DFT results

| Compound | Symmetry | Case | Method | Remark | Result | measured |
|---|---|---|---|---|---|---|
| monoclinic Li3TaO4 (trilithium tantalate) | P2/c | - | HSE06 | - | largest eigenvalue of the κ_l tensor at 300 K (HSE06 + BTE) 3.09 W/m-K | - |
| tetragonal WSi | P4/nmm | - | r²SCAN | - | crystal density 12.59 g cm⁻³; energy relative to the most stable decomposition products 6 meV/atom; cohesive energy E_c 6.55 eV atom⁻¹; DOS(E_F) 0.19 per eV per atom | - |
| Na2GeS3 | P21/c | - | r2SCAN+rVV10 | - | lattice contribution to the thermal conductivity at 300 K, maximized over direction (Boltzmann equation, r2SCAN functional) 1.47 W/m-K | - |
| tetragonal CuZn2AlTe4 | I-4 | - | HSE06 | - | calculated E_g (direct) 2.10 eV | - |
| rhombohedral Sc2SBr2 | R-3m | - | rev-vdW-DF2 | - | crystal density 4.15 g cm⁻³; energy relative to the most stable decomposition products -41 meV/atom; DOS(E_F) 0.40 per eV per atom | - |
| CuAl2-type Ta2Ni | - | - | Eliashberg theory (on r2SCAN's linear response, with PBEsol's spin-orbit correction) | - | electronic heat capacity coefficient calculated with r2SCAN, after any correction for spin-orbit interaction 9.83 mJ/(mol K²); T_c (anisotropic Eliashberg, r2SCAN, any SOC correction included) 1.9 K; electron-phonon coupling constant λ 0.55; superconducting critical temperature T_c from the isotropic Eliashberg equations 1.7 K; relative spread of the superconducting gap over the Fermi surface (r2SCAN, with any SOC correction) 44 %; r2SCAN London penetration depth λ_L in the clean limit, including any SOC correction 66 nm | superconducting temperature 0.9 K (C16) |
| rhombohedral Sb4TeS2 | R-3m | - | r2SCAN+D4, with independent particles | - | thin-film extinction coefficient (k) at λ = 248 nm 2.41; refractive index n of the film at 248 nm 1.18 | - |
| thortveitite-type indium digermanate | - | - | G₀W₀@r2SCAN | - | calculated minimum direct gap minus fundamental gap from G0W0, excluding exciton binding 0.00 eV | - |
| AlB2-type tantalum diboride | - | - | r2SCAN+rVV10 | - | calculated band gap 0.0 eV | band gap 0 eV (metallic, no gap) |
| Hf2AuSb3 | P-4m2 | - | r²SCAN | - | compression modulus 107 GPa | - |
| orthorhombic La11Mg9Co4 | Cmmm | - | r²SCAN | the magnetic order is undecided | total magnetic moment per atom 0.1 Bohr magnetons per atom | - |
| SrCoGa4 | Pmma | (102) surface, no spin | PBEsol | - | E_surf 1.1 J/m^2 | - |